| Formula | Symmetry | Functional | Calculated band gap [eV] |
|---|---|---|---|
| Al1 O4 Zn2 | #139 | DFT (PBEsol) | 0.0 |